r2SCAN+rVV10 run on GaAlSb2 (P-4m2), W on Al's site, an ordered alloy finished: d_NN(W–Sb) at q = +1 = 2.66 Å, tungsten displacement from the lattice site in the +1 charge state = 0.04 Å, d_NN(W–Sb) at q = -1 = 2.62 Å, tungsten displacement from the lattice site in the -1 charge state = 0.02 Å